Formula & Case & Functional & Remark & Isotropic hyperfine coupling constant a_iso for ¹¹⁵In [MHz] & ¹¹⁵In anisotropic HF coupling A_aniso (A∥ = A_iso + 2A_aniso) [MHz] \\
\hline
cubic In2O3 & complex of a Mo substitutional on In and a Ga substitutional on In, charge +2, spin 1/2, on the In site with 6 O at a mean 2.19 Å and the In site with 6 O at a mean 2.19 Å, about C1 symmetry, nucleus: In with 6 O at 2.11 to 2.30 Å, 3.37 Å from the atom with the most spin & r2SCAN on HSE06 geometries & the isotropic part lacks core polarization & 268 & 4.85 \\